Q: What does DFT (r2SCAN) give for RbKCsTiOF$_{5}$ (Imm2) (remark: doubtful)?
A: The effective mass of electrons is 8.11 m_e.

Q: What does BEEF-vdW give for Pb3SnSe4 (R-3m)?
A: The mean atomic volume is 30 Å³/atom.

Q: What does EAM (force field) give for TaPt (Cmcm) ((010)-plane biaxial strain: -3%)?
A: The total energy per atom referenced to zero strain is 27.49 meV atom⁻¹ and the mean in-plane stress (negative in compression) is -8.903 GPa.

When ZnS (F-43m) at ambient pressure is measured, the thermal conductivity is 27 W/(m K) (m-ZnS grade). When ZnS (sphalerite, F-43m) at ambient pressure is measured, the thermal conductivity is 26.6 W/(m K) (single crystal, 273 K). When ZnS (wurtzite, P63mc) at ambient pressure is measured, the thermal conductivity is 27 W/(m K) (in the basal plane).
Q: What does DFT (PBEsol) give for 4H-ZnS (2.5 GPa)?
A: The lowest zone-center optical phonon frequency (negative if imaginary) is 51.45 cm⁻¹, the isotropic average of the lattice thermal conductivity tensor at 300 K is 35.06 W/m·K, the lattice contribution to the thermal conductivity normal to the c axis at 300 K is 35.81 W/m·K, the lattice thermal conductivity parallel to c (300 K) is 33.56 W/m·K and the average κ$_{L}$ at 300 K (isotopically pure) is 40.25 W/m·K.

Task: estimate the DFT (PBEsol) result for CdZn$_{3}$SeS$_{3}$ (Amm2).
Answer: E$_{f}$ -0.7 eV/atom

Task: estimate the DFT (PBEsol) result for InGa$_{4}$P$_{2}$Bi$_{3}$ (R3m).
Answer: E$_{f}$ 0.0 eV/atom

When MgTe (phase not stated) is measured, the band gap is 3.49 eV.
Q: What does DFT (r2SCAN) give for MgTe (Fm$\bar{3}$m)?
A: The computed bandgap energy is 1.0 eV.

Q: What does vdW-DF3-opt1 give for GePbSi$_{2}$C$_{3}$Sn (Cm)?
A: The mean atomic volume is 16 Å³/atom.

Q: What does MACE-MPA-0 (machine-learned potential) give for Ba$_{2}$Cu$_{3}$O$_{5}$ (Cmmm)?
A: The mean atomic volume is 16 Å³/atom.

Q: What does optB88-vdW+U give for Ba$_{2}$CoZnO$_{2}$Se$_{2}$ (P3m1) (with the lattice vectors of Sr$_{2}$CoZnO$_{2}$Se$_{2}$)?
A: The net spin moment is 0.4 μB per atom.

Q: What does DFT (PBEsol) give for TiCo$_{2}$In (Fm$\bar{3}$m)?
A: The lowest zone-center optical phonon frequency (negative if imaginary) is 201.0 cm⁻¹.

Task: estimate the DFT (PBEsol) result for In$_{2}$Al$_{5}$P$_{7}$ (I$\bar{4}$m2) (remark: without LO-TO splitting).
Answer: highest Γ-point phonon frequency 456 cm⁻¹

Q: What does PET-MAD-S 1.6 (machine-learned potential) give for In$_{4}$NAs$_{2}$P (P3m1)?
A: The mean atomic volume is 24 Å³/atom.

Task: estimate the optB86b-vdW result for Ni3Cu2Ga (P2/m).
Answer: N(E) within ~0.4 eV of E$_{F}$ 0.692 states/eV per atom

Task: estimate the DFT (PBEsol) result for Ca$_{2}$AuZn$_{3}$ (R$\bar{3}$m).
Answer: lowest zone-center optical phonon frequency (negative if imaginary) 79.41 cm⁻¹, phonon-induced electrical resistivity parallel to the basal plane at 300 K 13.96 μΩ-cm, e-ph resistivity at 300 K (I ∥ c) 14.43 μΩ-cm, electron-phonon mass enhancement parameter λ 0.408 and electron mean free path (EMFP) at 300 K 8.443 nm

As measured, ZnSiO3 (amorphous) has a refractive index of 1.65 (at 589 nm).
Q: What does G0W0+BSE give for ZnSiO$_{3}$ (R3c)?
A: The BSE refractive index at 589 nm is 1.902.

Q: What does r²SCAN+D3(BJ) give for KSnS3 (P-1)?
A: The computed bandgap energy is 1.6 eV.

Q: What does evGW0@r²SCAN give for B$_{2}$AsSb (R3m) (uniaxially strained by -1.5% along [1$\bar{1}$00])?
A: The computed minimum vertical band gap is 2.281 eV.

Task: estimate the hybrid DFT (HSE06) result for TaNbW2BC (P1).
Answer: computed bandgap energy 0.0 eV

Q: What does hybrid DFT (HSE06) give for CaHN (I4mm)?
A: The computed bandgap energy is 3.5 eV.

Q: What does r²SCAN+SOC give for Lu2CuAu (Fm-3m)?
A: The computed bandgap energy is 0.0 eV.

Task: estimate the PET-MAD-S 1.6+D3(BJ) (machine-learned potential) result for Sr$_{2}$LuAgF$_{8}$ (I4/mmm).
Answer: mean atomic volume 15 Å³/atom

Q: What does SevenNet-0 (machine-learned potential) give for Ag$_{2}$LiGaF$_{6}$ (Fm$\bar{3}$m)?
A: The longitudinal sound velocity v$_{l}$ (polycrystalline) is 4.076 km s⁻¹, the aggregate shear-wave velocity V$_{S}$ is 2.040 km s⁻¹ and the Debye characteristic temperature from elastic data is 293.1 K.

Task: estimate the DFT (PBEsol) result for TaTiZnGa (I-4m2) (on the lattice of ZrTiZnGa).
Answer: resistivity ρ at 300 K 26 μΩ-cm